Q: What does DFT (PBEsol) give for a 6-atom In cluster on bare cubic TaN(100), distorted (lowest flat-lying form) (remark: a soft, vacancy-free slab, unlike the real crystal)?
A: The minimum In-In interatomic distance in the cluster is 3.07 Å, the shortest bond length to surface N is 2.42 Å, the Bader charge transfer from the cluster to the support (positive when the cluster loses electrons) is 0.47 e, the net spin magnetisation of the cluster by Hirshfeld partitioning is 0.0 Bohr magnetons and the cluster adhesion energy referenced to the unrelaxed gas-phase cluster in its supported shape (positive means bound) is 7.52 eV.